r2SCAN+rVV10 predicts that Ta2Nb2MoWN6 (P-6) has a calculated band gap of 0.00 eV. HSE06@PBE gives γ-SnF<sub>2</sub> a calculated band gap of 4.06 eV. DFT-PBE gives CuAlCr4S8 (F-43m) (-1% biaxial strain in the (111) plane) a calculated band gap of 0.00 eV. HSE06+D3(BJ) gives Sc<sub>3</sub>InGa<sub>2</sub>N<sub>6</sub> (Cm, no. 8) a calculated band gap of 2.56 eV. Measurements on WSe2 (P63/mmc) find a band gap of 1.2 eV (2H, bulk, indirect). HSE06@PBE predicts that 2H-WSe<sub>2</sub> has a calculated band gap of 1.39 eV. GW (G₀W₀@PBE) predicts that c-Na<sub>3</sub>SbS<sub>4</sub> (under +6.75% shear between [001] and [110]) has a calculated band gap of 3.32 eV. PBE0@PBE predicts that ordered Hf<sub>0.75</sub>Zr<sub>0.25</sub>O<sub>2</sub> (Cmmm, no. 65) has a calculated band gap of 6.13 eV. When Si3N4 (amorphous) is measured, the band gap is 5.0 eV (stoichiometric). PBE+D3(BJ) predicts that beta-Si<sub>3</sub>N<sub>4</sub> has a calculated band gap of 4.09 eV.